## C (Fd-3m), native C interstitial next to a native C interstitial, charge +1, C2h symmetry, local vibrational mode: the 2nd highest of 5 found about its light atoms, shared by the defect's C and C
HSE06 at r²SCAN's lattice results
remark: the defect has a further local mode, which wasn't calculated
harmonic wavenumber: 1980 cm-1

## GaN(0001) with Ga on-top site coverages θ(NH2) = 0.75 and θ(NH3) = 0.25, band of the torsion of NH3 bonded to Ga (one mode per cell), 1.0 nm² cell
r²SCAN+rVV10 results
remark: the slab has an unscreened polarization field
harmonic wavenumber: 578 cm-1
harmonic wavenumber with D in place of H: 421 cm-1

## β-Si3N4(10-10) with 4.5 NH2/nm² and 4.5 NH/nm², band of the antisymmetric N-H stretch of hydrogen-bonded NH2 bonded to Si (6 modes per cell), 1.3 nm² cell
HSE06-D3(BJ) results
remark: such values missed their lab check in r2SCAN+rVV10
harmonic wavenumber (intensity-weighted mean): 3581 cm-1

## hydroxyl-terminated monoclinic HfO2(-111) with 2.3 terminal and 2.3 bridged OH per nm², band of the symmetric Si-C stretch of CH3 bonded to Si (one mode per cell) at the reacting site after the step O-H* + SiMe3Cl → O-SiMe3* + HCl, 1.3 nm² cell
r²SCAN+rVV10 results
remark: such values missed their lab check in r2SCAN+rVV10; the product may have lower forms
harmonic wavenumber: 621 cm-1
harmonic wavenumber with D in place of H: 546 cm-1

## 4H-SiC (P63mc), Ti on Si's site next to interstitial C, 4H polytype, charge +2, Cs symmetry, local vibrational mode: the highest of 2, mainly a stretch of C-C
DFT-r2SCAN results
harmonic wavenumber: 1704 cm-1
harmonic wavenumber (¹³C in place of ¹²C at the defect's C): 1673 cm-1
harmonic wavenumber (¹³C in place of ¹²C at a C 1.27 Å from the defect's C): 1669 cm-1

## H–Si(111) (one Si–H bond per surface Si), band of the rock of CH3 bonded to N (mixed with the rock of CH3 bonded to C; the higher in wavenumber of 2 such; 3 modes per cell) at the reacting site after the step Si-H* + Hf(NEtMe)4 → Si-Hf(NEtMe)3* + HNEtMe, 1.2 nm² cell
r²SCAN+rVV10 results
remark: the product may have lower forms
harmonic wavenumber (intensity-weighted mean): 1237 cm-1

## α-cristobalite SiO2(101) with 4.9 single silanols per nm², band of the antisymmetric deformation of CH3 bonded to N (mixed with the umbrella of CH3 bonded to N; 8 modes per cell) at the reacting site after the step O-H* + SiMe2(NMe2)2 → O-SiMe(NMe2)2* + CH4, 1.6 nm² cell
DFT-PBEsol results
remark: such values missed their lab check in r2SCAN+rVV10; the product may have lower forms
harmonic wavenumber (intensity-weighted mean): 1427 cm-1

## Si0.5Ge0.5(100)-(2×1), with one H on each dimer atom, band of the symmetric N-C stretch of CH3 bonded to N (mixed with the rock of CH3 bonded to N; 3 modes per cell) at the reacting site after the step Si-H* + Hf(NMe2)4 → Si-Hf(NMe2)3* + HNMe2, 1.2 nm² cell
rev-vdW-DF2 results
remark: one random arrangement of the alloy; the product may have lower forms
harmonic wavenumber (intensity-weighted mean): 935 cm-1